Q: What does r2SCAN+rVV10 give for the reaction Si-H* + GaEt3 → Si-GaEt2* + C2H6 (ligand exchange on a hydrogen-ended surface) on dimerized silicon (100)-(2×1) with one Si–H bond per dimer atom (simulation cell of area 1.18 nm²) (remark: its k-points omit Γ, so the gap may be too wide)?
A: The highest occupied level of the slab relative to the vacuum level before the reaction is -5.25 eV, the slab ε_LUMO referenced to the vacuum level (before reaction) is -3.56 eV and the vacuum-referenced highest occupied level of the reacted slab once any volatile product has desorbed is -4.95 eV.

Q: What does r2SCAN+rVV10 give for the etch step (*O)3Hf(OH) + HCl(g) → (*O)3HfCl + H2O(g) (HCl replacing OH; Hf in place of the reacting Si atom) on hydroxylated (101) face of α-cristobalite (SiO₂) bearing 4.9 Q³ silanols per nm² (in-plane cell area of 1.63 nm²)?
A: The highest occupied level of the slab relative to the vacuum level before reaction is -8.21 eV, the position of the slab's lowest empty level prior to reaction, with the vacuum level set to zero is -1.62 eV, the vacuum-referenced energy of the slab's highest occupied state after reaction and desorption of any volatile product is -8.24 eV and the bottom of the slab's unoccupied states relative to vacuum at the end of the step, with any evolved gas removed is -1.63 eV.

Task: estimate the r2SCAN+rVV10 result for the etch step (*N)2(*NH)TiF + HF(g) + H2O(g) → (*N)2TiF2···*NH2 + H2O(g) (HF adding across the Ti-N back bond (to *NH), with H2O as the proton's relay; Ti in place of the reacting Si atom) on β-Si3N4(0001) with 6.0 NH2 and 6.0 NH per nm² (1.50 nm² cell).
Answer: highest occupied level of the slab relative to the vacuum level before reaction -4.51 eV, position of the slab's lowest empty level prior to reaction, with the vacuum level set to zero -1.59 eV, vacuum-referenced energy of the slab's highest occupied state after reaction and desorption of any volatile product -4.66 eV and bottom of the slab's unoccupied states relative to vacuum at the end of the step, with any evolved gas removed -2.15 eV

Q: What does r2SCAN+rVV10 give for the etch step (*Ge)2(*GeF)GeF + HF(g) → (*Ge)2GeF2 + *GeHF (HF breaking the Ge-Ge dimer bond) on dimerized Ge(100)-(2×1) with one terminal Ge-F bond per dimer atom (in-plane cell area of 1.28 nm²) (remark: its k-points omit Γ, so the gap may be too wide)?
A: The highest occupied level of the slab relative to the vacuum level before reaction is -7.30 eV and the position of the slab's lowest empty level prior to reaction, with the vacuum level set to zero is -5.94 eV.

Task: estimate the r2SCAN+rVV10 result for a neutral C atom on Si's site in clean Si(001)-2×1, strained by −3.0% in its plane (2.22 nm² cell) (remark: its k-points omit Γ, so the gap may be too wide).
Answer: highest occupied level of the slab (with C in the third atomic layer (between the dimer rows), relative to vacuum) -5.29 eV, lowest unoccupied level of the slab (with C in the third atomic layer (between the dimer rows), relative to vacuum) -4.61 eV, highest occupied level of the slab (with C in the fourth atomic layer (between the dimer rows), relative to vacuum) -5.29 eV and lowest unoccupied level of the slab (with C in the fourth atomic layer (between the dimer rows), relative to vacuum) -4.62 eV

Q: What does HSE06//r2SCAN+rVV10 give for the pristine monoclinic HfO₂(1̄11) slab after swapping 5.3 O atoms per nm² for 2 F atoms each (cell area 1.31 nm²)?
A: The E_VBM − E_vac of the slab is -9.24 eV and the E_LUMO − E_vac of the slab is -3.66 eV.

Q: What does r2SCAN+rVV10 give for an inhibitor layer of pinacolborane (bound by HBpin + H* → BC6H12O2* + H2) on a-Al₂O₃ with an OH site density of 7.2 sites/nm² (lateral cell area 1.11 nm², 0.9 molecules per square nanometre) (remark: one patch of a glass that a learned potential made; the slab has a lower form)?
A: The highest occupied state of the slab referenced to the vacuum level is -6.44 eV and the E_CBM − E_vac of the slab is -1.84 eV.